First-principles data

We ran r2SCAN+rVV10 on CoCu8(001) surface [No. 139] (film thickness 7.1 Å) (remark: doubtful: it includes the strain energy of another functional's geometry) and found that its surface energy is 2.1 J/m2.
When Bi2F2OS(110) surface [No. 26] (film thickness 10.3 Å) is calculated with SevenNet-0+D3(BJ) (machine-learned potential), the surface energy is 0.6 J/m2.
We ran HSE06 on AsCu4(110) surface [No. 87] (film thickness 12.3 Å) (remark: doubtful: it includes the strain energy of another functional's geometry) and found that its surface energy is 1.2 J/m2.
We ran PBEsol on the (110) surface of YbHg [Pm-3m] (7.8 Å film) and found that its surface energy is 0.9 J/m2.
We ran rMS-RPBEl on the (100) surface of Sc6BiSe3 [P21/m] (10.0 Å film) (remark: doubtful: it includes the strain energy of another functional's geometry) and found that its surface energy is 0.8 J/m2.
When LaSc2Y2(101) surface [No. 127] (film thickness 11.5 Å) is calculated with AM05 (remark: doubtful: it includes the strain energy of another functional's geometry), the surface energy is 1.2 J/m2.
When MnPt2Zr(100) surface [No. 139] (film thickness 10.0 Å) is calculated with PET-OMat-S (machine-learned potential), the surface energy is 1.7 J/m2.
We ran EAM (force field) on the (001) surface of CoNi4 [I4/m] (5.2 Å film) and found that its surface energy is 1.9 J/m2.
When CdInSSb(11-20) surface [No. 160] (film thickness 6.6 Å) is calculated with MACE-MPA-0+D3(BJ) (machine-learned potential), the surface energy is 0.5 J/m2.
We ran r2SCAN on NbSn2(100) surface [No. 140] (film thickness 10.3 Å) and found that its surface energy is 1.6 J/m2.
When AsFe5(010) surface [No. 65] (film thickness 5.9 Å) is calculated with HSE06 (remark: doubtful: it includes the strain energy of another functional's geometry), the surface energy is 2.5 J/m2.
When Al2Ru(001) surface [No. 70] (film thickness 4.4 Å) is calculated with LDA (remark: doubtful: it includes the strain energy of another functional's geometry), the surface energy is 2.3 J/m2.
When Au3Pt(11-20) surface [No. 166] (film thickness 5.7 Å) is calculated with LDA (remark: doubtful: it includes the strain energy of another functional's geometry), the surface energy is 2.0 J/m2.
When the (101) surface of V3Mo2Rh [P4/mmm] (11.5 Å film) is calculated with BEEF-vdW (remark: doubtful: it includes the strain energy of another functional's geometry), the surface energy is 2.8 J/m2.
When Au4CaCd2(100) surface [No. 139] (film thickness 3.5 Å) is calculated with PET-MAD-S 1.6 (machine-learned potential), the surface energy is 1.1 J/m2.
We ran SevenNet-l3i5 (machine-learned potential) on Pt2SrZn4(001) surface [No. 136] (film thickness 10.3 Å) and found that its surface energy is 0.9 J/m2.
We ran LDA (VWN) on Ag8Sc(110) surface [No. 139] (film thickness 12.2 Å) (remark: doubtful: it includes the strain energy of another functional's geometry) and found that its surface energy is 1.2 J/m2.
We ran SevenNet-l3i5 (machine-learned potential) on the (110) surface of wolframite-type MgMoO4 [P2/c] (3.6 Å film) and found that its surface energy is 0.5 J/m2.
We ran optB88-vdW on the (11-20) surface of BaPtZn [P63/mmc] (8.8 Å film) (remark: doubtful: it includes the strain energy of another functional's geometry) and found that its surface energy is 1.0 J/m2.
When Ag2InO4Sc(10-10) surface [No. 164] (film thickness 11.2 Å) is calculated with SevenNet-0 (machine-learned potential), the surface energy is 0.6 J/m2.
When Ca2O4Zr(010) surface [No. 55] (film thickness 19.6 Å) is calculated with LDA (remark: doubtful: it includes the strain energy of another functional's geometry), the surface energy is 1.3 J/m2.
We ran r2SCAN+rVV10 on Ca2Fe2Ge2N(010) surface [No. 12] (film thickness 7.9 Å) (remark: doubtful: it includes the strain energy of another functional's geometry) and found that its surface energy is 1.8 J/m2.
When GaNi2Y2(100) surface [No. 71] (film thickness 4.1 Å) is calculated with HSE06 (remark: doubtful: it includes the strain energy of another functional's geometry), the surface energy is 1.4 J/m2.
We ran r2SCAN+rVV10 on δ-NOTa(100) surface (film thickness 7.8 Å) and found that its surface energy is 1.2 J/m2.